| crystal | space group | system | method | result |
|---|---|---|---|---|
| AlZnCu6 | Fm-3m | - | r2SCAN meta-GGA | net magnetic moment μ 0.00 μ_B/atom |
| TiLaSbO6 | P6_322 | temperature: 300 | Boltzmann equation in r2SCAN+U | average lattice thermal conductivity at 300 K from the Boltzmann transport equation with r2SCAN+U 6.97 W m⁻¹ K⁻¹; lattice thermal conductivity along the least conductive direction at 300 K (BTE, r2SCAN+U) 6.73 W m⁻¹ K⁻¹; lattice thermal conductivity anisotropy κ_max/κ_min at 300 K (r2SCAN+U, BTE) 1.05; mean relative phonon linewidth at 300 K (BTE, r2SCAN+U) 1.53 %; relative contribution of phonon coherences to the lattice thermal conductivity at 300 K (BTE, r2SCAN+U) 3.81 % |
| ordered CaTa0.5Nb0.5O2F | Ima2 | - | r2SCAN meta-GGA | volume per atom 12.7 A^3/atom |
| ordered Hg0.5Cd1.5AsBr | P2/m | - | HSE06 hybrid DFT | calculated E_gap 1.47 eV |
| Si5C2N4 | P6_3cm | - | HSE06 hybrid DFT | calculated smallest valence-to-conduction band separation at the same k-point 4.75 eV; calculated density 3.12 g/cm^3; E_hull (compound itself excluded from the hull) 27 meV per atom |
| Al2Si7C7N2 | Pmn2_1 | - | r2SCAN meta-GGA | heat of formation -0.58 eV per atom |
| BaHfSe3 | P21/c | temperature: 300 | Boltzmann equation in r2SCAN | ⟨Γ/ω⟩ (phonon BTE, r2SCAN, 300 K) 11.96 % |
| Mg2Ni9Zn2Ga6 | R-3m | - | r2SCAN meta-GGA | r2SCAN resistivity of a square wire of width 8 nm at 300 K 9.3 micro-ohm cm |